When AlBO3 (Pnma) is calculated with r2SCAN meta-GGA, the formation energy per atom is -2.91 eV atom⁻¹.
When Ni3Ir (Pnma) is calculated with r2SCAN meta-GGA, the formation energy per atom is 0.00 eV atom⁻¹.
When C13H14CuN2O6 (P-1) is calculated with r²SCAN+rVV10, the formation energy per atom is -0.34 eV atom⁻¹.
When ordered ZrAs0.75P0.25 (R-3m) is calculated with r2SCAN meta-GGA, the formation energy per atom is -1.34 eV atom⁻¹.
We ran r2SCAN meta-GGA on Ti2Ta3W2 (C2/m) and found that its formation energy per atom is 0.01 eV atom⁻¹.
We ran r²SCAN+rVV10 on K2(O2)Cl2 (P-3m1) and found that its formation energy per atom is -1.50 eV atom⁻¹.
We ran r2SCAN meta-GGA on Sr3Cu2Ge3 (Cmcm) and found that its formation energy per atom is -0.50 eV atom⁻¹.
We ran r2SCAN meta-GGA on K2YNb6Cl18 (R-3) and found that its formation energy per atom is -1.81 eV atom⁻¹.